* gas-phase reaction of Ru(CO)$_{3}$ with H$_{2}$S giving the oxidative-addition product RuH(SH)(CO)$_{3}$: PW6B95-D3(BJ)//ωB97X-D3(BJ) (remark: the same calculation in ωB97M-V missed its lab check on transition metals' reaction enthalpies) enthalpy of reaction at 298 K -185.7 kJ mol⁻¹
* F-terminated α-Al$_{2}$O$_{3}$(0001) (15.3 F/nm²), ligand transfer F* + TiCl4 → Cl* + TiFCl3, which hands Cl to a top Al atom (originally bonded to 3 O and 3 F; already with 1 Cl in place of as many F), periodic surface cell, 1.37 nm² in area: r²SCAN+rVV10 (remark: not checked against measurements) reactant adsorption energy before reaction (negative means binding) -0.36 eV, reaction energy from the separated reactants to the separated products, in the surface's lowest form found 1.13 eV
* A-lanthanum oxide, carbon dopant on an oxygen site (C$_{O}$), net magnetization 2 μB (q = 0), 1 μB (q = -1): HSE06 + one-dimensional multiphonon theory (remark: the carrier changes its orbital on the way; such values missed their lab check badly, and real capture can be far faster) direct nonradiative multiphonon electron capture cross section at T = 300 K, initial charge state 0 2.2e-24 cm², direct nonradiative multiphonon electron capture cross section at T = 450 K, initial charge state 0 5e-23 cm², direct multiphonon rate coefficient for electron capture at T = 300 K into the defect with initial charge q = 0 2.5e-17 cm³/s, E$_{σ}$ for electron capture near 300 K, initial charge state q = 0 0.18 eV
* Zn at the Σ13 (510)[001] symmetric tilt grain boundary in fcc Cu, one solute atom per 0.98 nm²: PBEsol (remark: the same calculation in r2SCAN missed its lab check) minimum segregation energy over all sites, relative to a substitutional site in bulk Cu (negative if bound) -0.23 eV
* gaseous In(NMe2)3, name: tris(dimethylamido)indium: G0W0@ωB97X-D3(BJ)//ωB97X-D3(BJ) (remark: not checked against measurements) vertical ionization energy from occupied level 14 (counted from the HOMO, degenerate levels as one) 23.9 eV, vertical ionization energy from occupied level 15 (counted from the HOMO, degenerate levels as one) 23.9 eV, vertical ionization energy from occupied level 16 (counted from the HOMO, degenerate levels as one) 27.1 eV
* diamond-cubic germanium, tin–nitrogen defect pair (Sn$_{Ge}$–N$_{Ge}$), at the measured lattice, charge +1, C3v symmetry, local vibrational mode: the highest of 2: r²SCAN vibrational frequency in the harmonic approximation 418 cm^-1, vibrational wavenumber in the harmonic approximation using a cell with 64 sites and a single k point 424 cm^-1, harmonic wavenumber after ¹⁴N → ¹⁵N isotopic substitution at the defect N atom 405 cm^-1
* wurtzite gallium nitride, fluorine–fluorine defect pair (F$_{i}$–F$_{i}$), charge -1, Cs symmetry, local vibrational mode: the 3rd highest of 4 found about its light atoms, shared by the defect's F and F, in a phonon gap: PBEsol at r²SCAN's lattice (remark: its lab check passed, but had no case like this) vibrational frequency in the harmonic approximation 405 cm^-1
* regular Si-O bond near the interface of SiO$_{2}$-covered Si$_{0.5}$Ge$_{0.5}$(001) strained to the Si lattice constant, 0.6 Å into the Si0.5Ge0.5 from interface 1, total charge 0, reaction: Si-O + NH3 → Si-NH2 + H-O: HSE06 (remark: one path at one site in one model; the bonds that change differ from those named; not checked against measurements) forward reaction barrier 1.68 eV, activation energy of the reverse reaction 0.25 eV, reaction energy ΔE$_{r}$ (E$_{FS}$ − E$_{IS}$) 1.43 eV
* monoclinic arsenic triselenide, rhodium dopant on an arsenic site (Rh$_{As}$), 4e position, CN = 3 (Se), average neighbour distance 2.42 Å: HSE06 (remark: less sure for a partly filled d or f shell; a charge may not be stable) (2+/0) charge transition level above the VBM 0.09 eV, (2+/0) charge transition level below the CBM 1.95 eV, (−/2−) charge transition level above the VBM 1.87 eV, (−/2−) charge transition level below the CBM 0.17 eV, (2−/4−) charge transition level above the VBM 1.94 eV, (2−/4−) charge transition level below the CBM 0.10 eV
* amorphous InGaZnO_x (In/Ga/Zn molar ratio 1/1/2), O atom (bonded to 1 In, 1 Ga and 1 Zn; 2.66 Å from the defect) at interstitial H (charge -1; as H on metal; nearest metals Ga at 1.6 Å, In at 2.2 Å, Zn at 2.6 Å, Zn at 2.7 Å and Ga at 3.6 Å): r²SCAN (remark: such values missed their lab check; a learned potential made the glass; usually not the lowest form at this charge; includes a lasting rearrangement of the glass) ¹⁷O quadrupolar coupling constant C_Q 4.25 MHz, asymmetry parameter of the nuclear quadrupole interaction 0.60
* H-terminated InN(0001), reaction NH3(g) + H* → NH2* + H2(g) (exchange with a surface group; the molecule's H atom bonds to the surface group's H atom, and the rest of the molecule stays on the surface) at a surface In atom, H coverage of 3/4 monolayer, surface supercell of 1.30 nm²: rev-vdW-DF2//r²SCAN+rVV10 (remark: not checked against measurements; a higher saddle may lie on the way; the barrier may be largely the molecule's release from another site; the saddle covers only a later part of the step; the saddle covers only part of the step; the saddle may be that of another motion) barrier for the back reaction of the adsorbed products 0.35 eV
* hydroxylated wurtzite ZnO(0001) slab carrying 5.6 bridging OH groups per square nanometer, band of the O-H stretch of weakly hydrogen-bonded OH bonded to three Zn (one mode per cell) at the reacting site after the step O-H* + MoO2Cl2 → O-MoO2Cl* + HCl, computational cell 1.1 nm² in area: r²SCAN+rVV10 (remark: such values missed their lab check in r2SCAN+rVV10; the slab has an unscreened polarization field; the product may have lower forms; rough for a hydrogen-bonded group) fundamental frequency in the Morse oscillator model 3595 cm^-1
* Ga$_{2}$O$_{3}$ in the amorphous phase, O atom (bonded to 3 Ga; 2.09 Å from the defect) at an O vacancy (charge +2; the missing O was bonded to 3 Ga; nearest metals Ga at 1.4 Å, Ga at 2.0 Å, Ga at 2.3 Å, Ga at 2.7 Å and Ga at 3.3 Å): r²SCAN (remark: such values missed their lab check; a learned potential made the glass) ¹⁷O quadrupolar coupling constant C_Q 5.76 MHz, asymmetry parameter of the nuclear quadrupole interaction 0.64
* Mo on Al's site near the interface of amorphous Al2O3 on amorphous InGa3Zn2O8, 0.0 Å into the amorphous InGa3Zn2O8 from interface 1, at a site bonded to 5 O, Fermi level at the VBM of amorphous InGa3Zn2O8, against bcc Mo and fcc Al: r²SCAN (remark: one site in one model; not checked against measurements) formation energy for a defect charge of +3 0.18 eV, formation energy for a defect charge of +2 0.81 eV, formation energy for a defect charge of +1 2.52 eV
* H-terminated AlN(0001), reaction H2O(g) + H* → OH* + H2(g) (exchange with a surface group; the molecule's H atom bonds to the surface group's H atom, and the rest of the molecule stays on the surface) at a surface Al atom, H coverage of 3/4 monolayer, surface supercell of 1.00 nm²: r²SCAN+rVV10 (remark: not checked against measurements; a higher saddle may lie on the way; the saddle covers only a later part of the step; the saddle covers only part of the step; the saddle may be that of another motion) barrier for the back reaction of the adsorbed products 0.10 eV
* 3C-SiC in F-43m, interstitial Fe, neutral, 2 unpaired electrons: r²SCAN + T-matrix (remark: not checked against measurements; leaves out scattering by the defect's spin or reorientation) first (lowest) phonon-scattering resonance frequency, from phase shifts, whether sharp or broad 4.4 THz